First-principles data

I elimination from adsorbed SiH2I2 to adsorbed SiH2I on Si-terminated RhSi(011) (MnP-type, lattice axes b < a < c) carrying 8.8 Cl/nm², 1.58 nm² cell by r2SCAN+rVV10//rev-vdW-DF2 (remark: the same calculation in rev-vdW-DF2 missed its lab check on clean surfaces' barriers; a lower path may have been missed; any barrier to entering the layer is left out) => energy of the activated complex relative to the reactant in the gas phase 0.23 eV
dissociation of adsorbed H2O2 into 2 adsorbed OH on Ir(111) at a Cp precoverage of 1.9 nm⁻², 1.61 nm² cell by rev-vdW-DF2 (remark: this method missed its lab check on clean surfaces' barriers; the layer has a lower arrangement that the search missed; any barrier to entering the layer is left out) => energy of the activated complex relative to the reactant in the gas phase -0.65 eV
MoO2Br2(a) → MoO2Br(a) + Br(a) on the Mo(321) surface with a preadsorbed aluminum density of 5.4 atoms/nm², 1.11 nm² cell by r2SCAN+rVV10//rev-vdW-DF2 (remark: the same calculation in rev-vdW-DF2 missed its lab check on clean surfaces' barriers) => energy of the activated complex relative to the reactant in the gas phase -5.39 eV
the reaction Al(CH3CH(CH2)CH3)3* → Al(CH3CH(CH2)CH3)2* + CH3CH(CH2)CH3* on Al-terminated RuAl(100) precovered with 1.9 tmm per nm², 1.61 nm² cell, tmm: trimethylenemethane by r2SCAN+rVV10//rev-vdW-DF2 (remark: the same calculation in rev-vdW-DF2 missed its lab check on clean surfaces' barriers; any barrier to entering the layer is left out) => energy of the activated complex relative to the reactant in the gas phase -0.02 eV
TiCl4(ads) → TiCl3(ads) + Cl(ads) on Al3Ti(110) (Al termination, H precoverage 17.1 nm⁻²), 1.4 nm² cell by RPBE//rev-vdW-DF2 (remark: the search may have missed a lower arrangement of the layer) => energy of the activated complex relative to the reactant in the gas phase 0.12 eV
reaction Rh(cod)(Cp)* → Rh(cyclo[CH2CH2CHCHCH2CHCHCH])(Cp)* + H* on Rh(211) precovered with 7.9 NH per nm², 1.78 nm² cell, cod: 1,5-cyclooctadiene by r2SCAN+rVV10//rev-vdW-DF2 (remark: the same calculation in rev-vdW-DF2 missed its lab check on clean surfaces' barriers; any barrier to entering the layer is left out; the slab's lower magnetic state isn't used) => energy of the activated complex relative to the reactant in the gas phase -0.09 eV
elementary step AlI3* → AlI2* + I* on NiAl(110) (Al/Ni termination) precovered with 3.0 ethylcyclopentadienyl (EtCp) per nm², 1.64 nm² cell by rev-vdW-DF2 (remark: this method missed its lab check on clean surfaces' barriers; the saddle has no imaginary mode on a rigid slab; any barrier to entering the layer is left out) => energy of the activated complex relative to the reactant in the gas phase -0.47 eV
elementary step CH3CHCH2* → CH2CHCH2* + H* on the Cl-precovered (5.1 per nm²) Si-terminated IrSi(011) surface, axes b < a < c, 1.57 nm² cell by optB88-vdW//rev-vdW-DF2 (remark: the same calculation in rev-vdW-DF2 missed its lab check on clean surfaces' barriers; the layer rearranges into a higher form than its reference, and a lower one may exist; any barrier to entering the layer is left out) => energy of the activated complex relative to the reactant in the gas phase -0.03 eV
CH3CH(CH3)OH* decomposition to CH3CH(CH3)O* and H* on the (0001) face of ruthenium carrying 2.5 acetylacetonate groups per square nanometer, 1.59 nm² cell, acac: acetylacetonate by rev-vdW-DF2 (remark: this method missed its lab check on clean surfaces' barriers; the barrier may be too high, as the path starts above the reactants' lowest state; any barrier to entering the layer is left out) => energy of the activated complex relative to the reactant in the gas phase 0.04 eV
the reaction WCl6* → WCl5* + Cl* on Si-terminated tetragonal WSi2(112) precovered with 3.2 N(CH3)2 per nm², 1.24 nm² cell by RPBE//rev-vdW-DF2 (remark: any barrier to entering the layer is left out; the top lies below the separated reactants or products) => energy of the activated complex relative to the reactant in the gas phase -0.20 eV
SiCl4(ads) → SiCl3(ads) + Cl(ads) on TaSi2(10-12) (Si termination, Br precoverage 6.5 nm⁻²), 1.53 nm² cell by RPBE//rev-vdW-DF2 (remark: the barrier may be too high, as the path starts above the reactants' lowest state; the layer rearranges into a higher form than its reference, and a lower one may exist; DFT didn't follow the whole path) => energy of the activated complex relative to the reactant in the gas phase 3.57 eV, difference in gas-referenced transition-state energy between the covered and clean surfaces (covered − clean) 2.57 eV
SiH3Cl* → SiH2Cl* + H* step on Si-terminated CoSi2(111) at a PF3 precoverage of 1.8 nm⁻², 1.12 nm² cell by optB88-vdW//rev-vdW-DF2 (remark: the same calculation in rev-vdW-DF2 missed its lab check on clean surfaces' barriers; any barrier to entering the layer is left out; the saddle is mainly another motion than the bond's breaking; DFT didn't follow the whole path) => energy of the activated complex relative to the reactant in the gas phase 0.21 eV
the reaction Si3H8* → SiH3SiH2SiH2* + H* on Si-terminated tetragonal MoSi2(112) precovered with 14.5 F per nm², 1.24 nm² cell by rev-vdW-DF2 (remark: this method missed its lab check on clean surfaces' barriers; the layer has a lower arrangement that the search missed; the barrier may be far too high, as the path may not begin at the reactant's lowest pose; the surface itself rearranges; counts from the reactant's rearranged layer; the top may be too high, as its layer is in a higher form than the reactant's; may include a further rebuilding of the surface) => energy of the activated complex relative to the reactant in the gas phase 1.07 eV, difference in gas-referenced transition-state energy between the covered and clean surfaces (covered − clean) 1.31 eV
SiCl3N(CH3)2* → N(CH3)2* + SiCl3* on the Si-terminated HfSi(210) surface (b < c < a) by RPBE//rev-vdW-DF2 (remark: only an estimate, as no saddle converged; further bonds break past the saddle) => energy of the activated complex relative to the reactant in the gas phase 0.74 eV
the reaction SiF4* → SiF3* + F* on Si-terminated Mo3Si(110) precovered with 14.8 F per nm², 1.35 nm² cell by r2SCAN+rVV10//rev-vdW-DF2 (remark: the same calculation in rev-vdW-DF2 missed its lab check on clean surfaces' barriers; the layer has a lower arrangement that the search missed; the barrier may be too high, as the path starts above the reactants' lowest state; the surface itself rearranges; counts from the reactant's rearranged layer; the top may be too high, as its layer is in a higher form than the reactant's; may include a further rebuilding of the surface) => energy of the activated complex relative to the reactant in the gas phase 2.16 eV, difference in gas-referenced transition-state energy between the covered and clean surfaces (covered − clean) 1.64 eV
reaction Sc(Me-amd)Cp2* → ScCp2* + Me-amd* on Al/Sc-terminated Al3Sc(111) precovered with 6.9 H per nm², 2.03 nm² cell, Me-amd: N,N'-dimethylacetamidinate by rev-vdW-DF2 (remark: this method missed its lab check on clean surfaces' barriers; the search may have missed a lower arrangement of the layer; any barrier to entering the layer is left out; only an estimate, as no saddle converged; further bonds break past the saddle) => energy of the activated complex relative to the reactant in the gas phase 0.17 eV